Calculated properties

Q: What does ωB97M-V//ωB97X-D3(BJ) give for the gas-phase reaction Hf(N(CH3)2)3Cp + SiH(NH2)3 → HfH(N(CH3)2)2Cp + Si(NH2)3(N(CH3)2) (second reactant: a molecular model of a hydride on nitride; surface modeled: silicon nitride)?
A: The Eckart κ(T) for the highest transition state at T = 100 °C is 1, the Eckart κ(T) for the highest transition state at T = 200 °C is 1, the Eckart κ(T) for the highest transition state at T = 300 °C is 1 and the Eckart κ(T) for the highest transition state at T = 400 °C is 1.

Q: What does vdW-DF2 give for AlEt3 adsorbed on Mo(110), with half a layer of O in threefold hollows (2×1) (undissociated, 0.89 molecules/nm²) (remark: not checked against measurements; counts from the monomer, though the vapour can be largely dimers; at best metastable, as a reacted form is lower in r2SCAN+rVV10)?
A: The adsorption energy E_ads (negative = exothermic) is -1.15 eV.

Q: What does r2SCAN give for P substituting for Al at the metastable form of the coincidence interface of RuAl(110) with O-terminated α-quartz SiO2(0001) (1 solute per 1.26 nm², 10:6 surface unit cell match, twist angle 0°, SiO₂ strain 1.1% and -1%) (remark: not checked against measurements; an idealized interface, with no sites tried inside the SiO2; the partner has distorted; the clean interface may be only metastable; may not be fully relaxed; the host has moments that may be an artifact; the interface was relaxed in a higher electronic state)?
A: The E_seg,min (from a substitutional site in bulk RuAl, negative if bound) is -0.46 eV.

Q: What does HSE06 give for interstitial Al in Si2CN4 (Aea2) (with the pure elements as reservoirs) (remark: a lower state may be missing; not checked against measurements)?
A: The formation energy ΔE_f with the Fermi level at the center of the bandgap is 2.32 eV, the stable charge state q at midgap E_F is 0.00 e, the defect formation energy at the valence band maximum (q = +3) is -4.47 eV, the defect formation energy at the valence band maximum (q = +1) is -0.37 eV, the defect formation energy at the valence band maximum (q = 0) is 2.32 eV and the defect formation energy at the valence band maximum (q = -1) is 5.54 eV.

Task: estimate the r2SCAN+rVV10 result for the etch step (*O)2SiF2 + HCl(g) → (*O)SiClF2 + *OH (HCl breaking the Si-O back bond; once the site has reacted with 1 HF) on (101) face of low cristobalite (SiO₂) bearing 4.9 F atoms per nm² (simulation box with 1.63 nm² in-plane area).
Answer: final-state length of the newly formed Si–Cl bond 2.03 angstrom and final-state length of the newly formed O–H bond 0.97 angstrom

Task: estimate the PBEsol ΔSCF on r2SCAN+rVV10 geometries result for a surface Ru atom (bonded to 6 Al and 4 Ru, and to O and Mo of the adsorbate; 0.1 Å below the adsorbate-free surface's top heavy atom) beside reacted MoO2Cl2 (split into Cl2MoO (on Al and Ru) and O (on Al and Ru)) on clean RuAl(110) slab (adsorption density 1.00 nm⁻²) (remark: its lab check passed, but had no case like this; its calibration, in a metal, may not carry over; other products may be lower).
Answer: binding energy E_b of the ruthenium 3d5/2 level with respect to the Fermi energy after calibration to one experimental line 279.47 eV

Task: estimate the PBEsol result for a Ru interstitial defect (Ruᵢ) in Ge (germanium) (at the lowest point of the migration energy curve) (remark: the same calculation in r2SCAN missed its lab check).
Answer: isotropic elastic dipole in charge state 0 (positive for lattice expansion) 2.7 eV

Task: estimate the HISS result for a Rh substitutional on Si (Rh_Si) in 4H-carborundum (h configuration on the Si sublattice, M(q = -1) = 2 μ_B, M(q = -2) = 3 μ_B) (remark: this method missed its lab check).
Answer: (−/2−) level relative to the valence band maximum 2.87 eV and (−/2−) level's depth below the conduction band minimum 0.81 eV

Task: estimate the r2SCAN+rVV10 result for h-BN-like AlN with 41.7% In substitution on the cation sublattice, layers constrained to be planar (cell and ions relaxed to zero stress, single Al₂₈In₂₀N₄₈ SQS cell).
Answer: volume per cation site 23.68 Å^3 and c/a ratio 1.315

Q: What does r2SCAN give for P on Si's site with added H near the interface of SiO2 on Si(001) (3.7 Å into the Si from interface 1) (remark: one site in one model; one charge is only metastable; the same calculation in HSE06 missed its lab check)?
A: The Fermi energy relative to the Si VBM at which charge states +2 and 0 are equally stable is -0.03 eV.

Task: estimate the binary-encounter-Bethe (BEB) theory on Hartree-Fock orbitals with an ωB97M-V threshold result for gaseous SnCl2(NH2) (name: amidodichlorotin) (remark: not checked against measurements).
Answer: Maxwellian-averaged ionization rate coefficient at an electron temperature of 2 eV 3e-16 m³/s, Maxwellian-averaged ionization rate coefficient at an electron temperature of 3 eV 2.5e-15 m³/s, Maxwellian-averaged ionization rate coefficient at an electron temperature of 5 eV 1.7e-14 m³/s and Maxwellian-averaged ionization rate coefficient at an electron temperature of 10 eV 8.8e-14 m³/s

Task: estimate the r2SCAN+rVV10 result for an inhibitor layer of CF3COOH (bound by CF3COOH → C2O2F3* + ½ H2) on bare Cu(111) slab (grafting density 0.7 molecules/nm², 1.48 nm² simulation cell).
Answer: average O-Cu bond length to the surface 1.99 angstrom, mean Q_Bader of a molecule's largest adsorbed fragment -0.71 e and μ_cell(inhibited) − μ_cell(uninhibited), positive for the positive end outward -0.29 e Å

Task: estimate the transition-state theory on r2SCAN+rVV10 result for the reaction Si-C + H2 → Si-H + H-C of one molecule with one Si-C bond in amorphous SiCN:H dielectric whose H atomic fraction is 39% (represented by Si₃₆N₂₂C₂₈H₅₄) (one site picked for a low product, d(Si–C) = 1.89 Å, CN(attacked Si) = 1 H + 1 N + 2 C, CN(leaving C) = 1 H + 3 Si, angles at C = 90°, 110° and 146° to this bond) (remark: not checked against measurements; the glass is a bond-switching model; may be several orders of magnitude too high; no tunnelling or back reaction).
Answer: log10 of the rate constant in s⁻¹ from the pre-reaction complex at 25 °C -30.2 and log10(r/s⁻¹) for the per-bond rate r at 25 °C and an equilibrium gas pressure of 1 bar -31.6

Task: estimate the DD-PBE0 result for nitrogen incorporated in place of oxygen in the amorphous InGaZnO₄ network (on O site, pre-defect bond distances to Ga/Zn/In = 1.89/1.95/2.12 Å) (remark: a learned potential made the glass; not checked against measurements, and a related check on crystals missed; a single hole may be bound too weakly; one site in one model).
Answer: (0/−) level's depth below the conduction band minimum 1.29 eV and (0/−) level relative to the valence band maximum 2.06 eV

Q: What does LAK on r2SCAN geometries give for an O atom (bonded to 2 In and 2 Ga; 2.92 Å from the defect) at an O vacancy holding one H (charge -1; as H on metal; the missing O was bonded to 2 In and 2 Ga; nearest metals Ga at 1.8 Å, Ga at 2.2 Å, In at 2.3 Å, In at 2.3 Å and Ga at 3.4 Å) in amorphous multicomponent oxide with In, Ga and Zn cations in a mole ratio of 4:1:1 (remark: such values missed their lab check; a learned potential made the glass; the structure isn't a minimum in HSE06; it may ionize in a larger cell; metals trap two of the electrons, and in HSE06 such forms are almost never as stable as charge +1)?
A: The ¹⁷O quadrupolar coupling constant C_Q is 4.04 MHz.

Task: estimate the r2SCAN+rVV10 result for a free-standing (111) film of 5 cation layers cut from polar orthorhombic (Pca21) ZrO2 (polar axis c, with 1 × (F⁻ added on the positive face and O replaced by F on the negative face) per 46 Å² cell) (remark: not checked against measurements; the k-mesh can miss a band edge).
Answer: E_ea relative to the bulk conduction-band edge (positively polarised face) 3.15 eV and χ (bulk CBM, P⁻ surface) 2.80 eV

Task: estimate the HSE06 on r2SCAN geometries result for an O atom (bonded to 2 In and 3 Zn; 2.81 Å from the defect) at interstitial H (charge -1; as H on metal; nearest metals Zn at 1.5 Å, In at 2.2 Å, Zn at 2.5 Å, In at 2.6 Å and Zn at 2.8 Å) in amorphous In-Zn oxide (In:Zn = 1:2) (remark: such values missed their lab check; a learned potential made the glass; usually not the lowest form at this charge; includes a lasting rearrangement of the glass).
Answer: ¹⁷O quadrupolar coupling constant C_Q 2.78 MHz

Task: estimate the RPBE ΔSCF on r2SCAN+rVV10 geometries result for a C atom (bonded to H and 2 N, and to Ru of the surface; one of 2 alike) of intact adsorbed 1,2,4-triazole on Ru(0001) (clean surface) (adsorption density 0.99 nm⁻²) (remark: not checked against measurements).
Answer: core-level C 1s binding-energy shift (relative to C bonded to H and 2 N in gaseous triazole, 1.32 and 1.36 Å from its heavy neighbours, after adding the adsorbate-free surface's work function) -1.40 eV

Q: What does LAK on r2SCAN geometries give for a Ga atom (neighbours O at 1.82, 1.83, 1.87 and 1.88 Å; nearest metal Ga at 2.91 Å; 4.63 Å from the defect) at an O vacancy (charge +1; the missing O was bonded to 3 Ga; nearest metals Ga at 1.9 Å, Ga at 1.9 Å, Ga at 2.1 Å, Ga at 3.5 Å and Ga at 3.6 Å) in amorphous In-Ga-Zn oxide (In:Ga:Zn = 1:3:2) (remark: a learned potential made the glass; this form is never the stable one in HSE06)?
A: The s-channel spin population in the atom's projector augmented-wave sphere is 0.003 electrons, the p-electron spin moment of the atom within its PAW sphere is 0.002 electrons and the spin-up minus spin-down d occupation in the atom's PAW sphere is 0.001 electrons.

Q: What does r2SCAN with spin–orbit coupling give for CsCl-type MgRh (Pm-3m) (r2SCAN structure)?
A: The ρλ at constant λ is 7.77 ×10⁻¹⁶ Ω m².

Task: estimate the rev-vdW-DF2 result for adsorbed CH₂NH on Co(0001).
Answer: minimum bond length from adsorbed-species carbon to surface cobalt 2.06 angstrom, minimum bond length from adsorbed-species hydrogen to surface cobalt 1.79 angstrom, minimum bond length from adsorbed-species nitrogen to surface cobalt 1.95 angstrom, longest carbon-hydrogen bond length in the adsorbate 1.15 angstrom, d(C–N) in the adsorbate 1.40 angstrom and d(N–H) in the adsorbate 1.02 angstrom

Q: What does PBEsol give for wurtzite AlN with Ga on 4.17% of the cation sites and Y on 4.17% of the cation sites (stress-free, one quasi-random Al44Ga2Y2N48 cell) (remark: the same calculation in HSE06 missed its lab check)?
A: The calculated band-gap energy (counting any defect levels) is 3.75 eV.

Task: estimate the harmonic transition-state theory on RPBE//rev-vdW-DF2 result for TiBr* → Ti* + Br* on the Si-terminated C49-TiSi₂(021) surface (a < c < b) (remark: the surface itself rearranges).
Answer: log10 of the forward rate constant in s⁻¹ at 200 °C -2.1, log10 of the forward rate constant in s⁻¹ at 300 °C 0.4, log10 of the forward rate constant in s⁻¹ at 400 °C 2.1 and log10 of the backward rate constant in site⁻¹ s⁻¹ at 300 °C and unit coverages 8.0

Q: What does PBEsol give for a 2-atom Sn cluster on bare cubic TaN(100), distorted (lowest flat-lying form) (remark: a soft, vacancy-free slab, unlike the real crystal)?
A: The closest Sn···Sn contact within the cluster is 3.10 angstrom, the nearest-neighbour distance to surface N is 2.28 angstrom, the net atomic charge summed over the cluster, Bader method is 0.12 e, the μ_spin(cluster), Hirshfeld is 0.0 Bohr magnetons and the cluster–support adhesion energy, E_adh (gas-phase cluster fixed in the adsorbed geometry as reference, positive for binding) is 4.73 eV.

Q: What does PBE0-D3(BJ)//ωB97X-D3(BJ) give for the gas-phase dissociative electron attachment e⁻ + SbCl2(OEt) → SbCl2 + OEt⁻ (remark: not checked against measurements)?
A: The reaction threshold energy from thermochemistry at 0 K is 1.47 eV.

Q: What does PBE0-D3(BJ)//ωB97X-D3(BJ) give for electron-impact dissociative attachment of AsHBr gas forming AsH and Br⁻ (remark: not checked against measurements)?
A: The reaction threshold energy from thermochemistry at 0 K is -0.57 eV.

Q: What does ωB97M-V//ωB97X-D3(BJ) give for the gas-phase DEA reaction TiCl₂Br₂ + e⁻ → TiClBr₂⁻ + Cl (remark: not checked against measurements; unsure, as CCSD(T) disagrees)?
A: The reaction threshold energy from thermochemistry at 0 K is 1.23 eV.

Q: What does ωB97M-V//ωB97X-D3(BJ) give for the gas-phase dissociative electron attachment e⁻ + InCl2(OH) → InCl(OH) + Cl⁻ (remark: not checked against measurements)?
A: The reaction threshold energy from thermochemistry at 0 K is 0.15 eV.

Q: What does ωB97M-V//ωB97X-D3(BJ) give for the gas-phase dissociative electron attachment e⁻ + NiO(OH) → Ni(OH) + O⁻ (remark: not checked against measurements)?
A: The reaction threshold energy from thermochemistry at 0 K is 2.22 eV.

Task: estimate the rev-vdW-DF2 result for solid Al(C9H19N2)2Cl (C9H19N2 has SMILES CCC(=NC(C)C)[N-]C(C)C) (molecular crystal, space group C2/c, 2 formula units per primitive cell).
Answer: average Al–Cl bond length 2.219 angstrom, average Al–N bond length 1.966 angstrom, min. intermol. C-H dist. 2.75 angstrom, min. intermol. Cl-H dist. 2.82 angstrom, shortest intermolecular d(H···H) 2.24 angstrom and min. intermol. Al-C dist. 4.34 angstrom

Task: estimate the LDA on r2SCAN+rVV10 geometries result for a ferroelectric Pca2_1 Hf₀.₅Zr₀.₅O₂(001) film sandwiched between W(110) electrodes under short-circuit conditions (film thickness 8 cation layers, ordered cations, bcc W constrained to the film's in-plane lattice, abrupt junctions, one domain, P vs. cubic fluorite, top interface fully Al-substituted in its last cation plane and deficient by 1/2 O per cation of that plane, P towards the substituted interface) (remark: the same calculation in HSE06 missed its lab check).
Answer: φ_Bn at the interface where P points from the electrode into the film 1.30 eV, electron barrier height for polarization directed toward the interface 1.17 eV, p-type Schottky barrier with polarisation pointing away from the interface 2.69 eV and Schottky barrier for holes Φ_Bp (P toward the contact) 2.82 eV

Q: What does ωB97M-V//ωB97X-D3(BJ) give for the gas-phase ion-pair formation e⁻ + SiF(SH) → SiF⁺ + SH⁻ + e⁻ (remark: not checked against measurements)?
A: The reaction threshold energy from thermochemistry at 0 K is 8.70 eV.